First-principles data

| compound | space group | case | theory | remark | result |
|---|---|---|---|---|---|
| Ti2RuSi2 | P4/mbm | (100) surface, 12.3 Å film | hybrid DFT (HSE06) | - | density of electronic states g(E) within roughly 0.2 eV on either side of the Fermi level 0.397 states/eV per atom |
| LaYAuZn | P4mm, no. 99 | - | PET-MAD-S 1.6 (machine-learned potential) | - | VRH shear modulus G 22.60 GPa; Hill Young's modulus EH 60.64 GPa; second-order elastic constant C11 86.48 GPa; second-order elastic constant C12 53.00 GPa; second-order elastic constant C13 51.51 GPa; second-order elastic constant C33 90.35 GPa |
| Hf10MoWCu4 | Cmmm | - | DFT (r2SCAN) | - | density of electronic states g(E) within roughly 0.4 eV on either side of the Fermi level 0.924 states/eV per atom |
| V₂Sn₂S₅Se₃ | Cm, no. 8 | - | HSE06+D3(BJ) | doubtful: the cells may be in different spin or electronic states, so their differences needn't come from the stated change | net spin moment 0.23 μB/atom |
| Ga₃AlBAs₅ | Imm2, no. 44 | - | DFT-PBEsol | - | formation energy per atom -0.16 eV/atom |
| LaBiO₂Te | I4mm, no. 107 | - | DFT-PBEsol | - | second-order elastic constant C13 43.77 GPa; second-order elastic constant C33 97.53 GPa; second-order elastic constant C44 21.75 GPa; Poisson's ratio (Hill) 0.301; polycrystalline longitudinal sound velocity 3.811 km/s; transverse wave speed cT in a polycrystalline solid 2.032 km/s |
| CuAl2-type Ta₂Ni | - | substitutional In on the Ta site, sublattice concentration 1/16 | HISS | - | density of electronic states g(E) within roughly 0.4 eV on either side of the Fermi level 0.607 states/eV per atom |
| Pt₃Al | Pm-3m, no. 221 | substitutional Sn on the Pt site, sublattice concentration 1/24 | r2SCAN+rVV10 | - | density of electronic states g(E) within roughly 0.4 eV on either side of the Fermi level 0.411 states/eV per atom |